the reaction NH3* → NH2* + H* on Mo(110) precovered with 2.3 (EtCp) per nm² (1.75 nm² cell) was studied in RPBE//rev-vdW-DF2 (remark: the clean surface's cell may differ in width), where its energy of the transition state less that on the clean surface, both relative to the gas equals 0.55 eV.
Within optB88-vdW//rev-vdW-DF2, the reaction WCl6* → WCl5* + Cl* on Si-terminated tetragonal WSi2(112) precovered with 3.2 N(CH3)2 per nm² (1.24 nm² cell) (remark: the same calculation in rev-vdW-DF2 missed its lab check on clean surfaces' barriers) is found to have an energy of the transition state less that on the clean surface, both relative to the gas of 0.05 eV.
Within optB88-vdW//rev-vdW-DF2, the reaction Rh(C2H4)2(Cp)* → Rh(C2H4)2* + (Cp)* on Rh(111) precovered with 3.8 NH per nm² (A = 1.57 nm²) (remark: the same calculation in rev-vdW-DF2 missed its lab check on clean surfaces' barriers; the clean surface's value is doubtful; only an estimate, as no saddle converged) is found to have an energy of the transition state less that on the clean surface, both relative to the gas of 0.85 eV.
the reaction Ru(Me-amd)2(CO)2* → Ru(CH3NC(CH3)NCH2)(Me-amd)(CO)2* + H* on Ru(0001) precovered with 5.7 NH per nm² (1.59 nm² cell, Me-amd: N,N'-dimethylacetamidinate) was studied in rev-vdW-DF2 (remark: this method missed its lab check on clean surfaces' barriers; the clean surface was searched harder than the layer), where its energy of the transition state less that on the clean surface, both relative to the gas equals 1.38 eV.